HSE06 hybrid DFT run on orthorhombic lanthanum borate, V_O⁰ center, oxygen-rich environment finished: formation energy = 6.2 eV